Compound & Space group & Case & Theory & Remark & Result \\
\hline
Ti$_{3}$C$_{2}$As & P6$_{3}$/mmc, #194 & - & DFT-PBEsol & - & density of states within about 0.4 eV of the Fermi level 0.437 states/eV per atom; shear modulus (Hill average) 97.89 GPa; Young's modulus (Hill average) 252.8 GPa; elastic constant C11 290.1 GPa; elastic constant C12 167.1 GPa; elastic constant C13 146.2 GPa \\
A15 Ta$_{3}$Si & Pm$\bar{3}$n, #223 & - & optB88-vdW & - & density of states within about 0.4 eV of the Fermi level 0.950 states/eV per atom \\
ordered Ba$_{0.25}$Sr$_{0.75}$NiSi & I4mm, #107 & ε$_{biax}$ = +2.25% in the (100) plane, all other strains zero & r2SCAN+SOC & - & density of states within about 0.4 eV of the Fermi level 0.671 states/eV per atom; energy relative to the unstrained cell 5.249 meV/atom; mean in-plane stress, positive in tension 1.483 GPa \\
GdPd$_{2}$In & Immm, #71 & - & DFT-r2SCAN & - & density of states within about 0.4 eV of the Fermi level 0.542 states/eV per atom; spin polarisation near the Fermi level 2.63 %; largest spin moment on one atom 7.122 μB \\
Zr$_{3}$Se$_{2}$ & I4/mmm, #139 & - & GFN1-xTB (tight binding) & doubtful: it relaxed to a cell whose proportions differ from the given one's by over 8% & density of states within about 0.4 eV of the Fermi level 3.578 states/eV per atom \\
Co$_{2}$CuIn & P4/mmm, #123 & - & r2SCAN+rVV10 & - & density of states within about 0.4 eV of the Fermi level 0.624 states/eV per atom; spin polarisation near the Fermi level -51.32 %; largest spin moment on one atom 1.793 μB \\
SrCaNi2C2 & Fmmm & - & DFT-PBEsol & - & density of states within about 0.4 eV of the Fermi level 0.452 states/eV per atom; shear modulus (Hill average) 41.33 GPa; Young's modulus (Hill average) 108.5 GPa; highest zone-centre vibration of the computed cell 816.0 cm⁻¹; energy of mixing from CaNiC and SrNiC in the P42/mmc structure 10.36 meV/atom; Poisson's ratio (Hill average) 0.313 \\
Au$_{6}$ZnCu$_{2}$ & P$\bar{1}$, #2 & - & DFT-PBEsol & - & density of states within about 0.4 eV of the Fermi level 0.293 states/eV per atom; highest zone-centre vibration of the computed cell 193.0 cm⁻¹ \\
antimony (Sb) & P4/mmm, #123 & - & DFT (LDA) & - & density of states within about 0.4 eV of the Fermi level 0.480 states/eV per atom; highest zone-centre vibration of the computed cell 111.7 cm⁻¹ \\
zinc nitride (Zn$_{3}$N$_{2}$) & C2/m, #12 & - & DFT-PBEsol & - & density of states within about 0.4 eV of the Fermi level 0.033 states/eV per atom \\
IrAl & P4/mmm & - & DFT-HSE06 & - & density of states within about 0.4 eV of the Fermi level 0.214 states/eV per atom \\
AlB2-type zirconium diboride & P6/mmm, #191 & - & r2SCAN+rVV10 & - & density of states within about 0.4 eV of the Fermi level 0.100 states/eV per atom \\
ZrTi$_{5}$C$_{6}$ & P4/mmm, #123 & - & DFT-PBEsol & - & density of states within about 0.4 eV of the Fermi level 0.167 states/eV per atom \\
Sn3Bi2Se6 & P-31m & - & DFT-PBEsol & - & density of states within about 0.4 eV of the Fermi level 0.156 states/eV per atom; shear modulus (Hill average) 18.79 GPa; Young's modulus (Hill average) 48.83 GPa; elastic constant C11 53.69 GPa; elastic constant C12 26.47 GPa; elastic constant C13 33.47 GPa \\
ordered VSe$_{0.75}$S$_{1.25}$ & Cm, #8 & - & rev-vdW-DF2 & - & density of states within about 0.4 eV of the Fermi level 0.635 states/eV per atom; spin polarisation near the Fermi level 15.36 %; largest spin moment on one atom 0.889 μB \\
FeCoNi$_{2}$ & P4/mmm, #123 & - & DFT-r2SCAN & - & density of states within about 0.4 eV of the Fermi level 0.583 states/eV per atom; spin polarisation near the Fermi level -55.67 %; largest spin moment on one atom 3.057 μB \\